At the LC-ωPBE-D3(BJ)/SMD//B3LYP-D4 level, the aqueous cleavage of the Si-B bond of SiH2(OH)-BH3⁻ (a cluster model of boron-doped silicon) by HF2⁻ (direct reaction in 1 M etchant without forming an adduct, 3 extra explicit solvent waters) (remark: this method missed its lab check; continuum solvation is poor at so high a charge) shows a Gibbs energy barrier at 25 °C (largest rise from the reactants or any minimum reached first) of 113.7 kJ/mol and a log10 of the Eyring rate per bond in s⁻¹ (25 °C, 1 mol/L of etchant) of -7.1. At the r2SCAN-D4/SMD//B3LYP-D4 level, H3PO4-facilitated splitting of the BF2-OSi(OH)3 cluster (borosilicate glass model) at its B-O linkage by a water molecule in aqueous medium (associative pathway, 3 additional explicit waters, etchant concentration 1 mol/L) (remark: this method missed its lab check) shows a Gibbs energy barrier at 25 °C (largest rise from the reactants or any minimum reached first, even off the path) of 42.1 kJ/mol and a log10 of the Eyring rate per bond in s⁻¹ (25 °C, 1 mol/L of etchant) of 5.4. According to PBE0-D3(BJ)/SMD//B3LYP-D4, the aqueous cleavage of the Si-H bond of Si(AsH2)(SiH3)(OH)-H (a cluster model of silicon with arsenic) by OH⁻ (3 further explicit waters, etchant at 1 mol/L, an alternative to the lowest path found, associative path) (remark: this method missed its lab check) has a Gibbs energy barrier at 25 °C (largest rise from the reactants or any minimum reached first) of 57.3 kJ/mol. According to ωB97M-V/SMD//B3LYP-D4, the aqueous oxidation of the Si-Si bond of Si(BH3⁻)(SiH3)(OH)-SiH3 (a cluster model of silicon with boron) by HO2⁻ (alternative to the lowest reaction path found, via single-step oxidation, 3 extra explicit waters, c(etchant) = 1 mol/L) (remark: this method missed its lab check; continuum solvation is poor at so high a charge) has a Gibbs energy barrier at 25 °C (largest rise from the reactants or any minimum reached first) of 66.5 kJ/mol.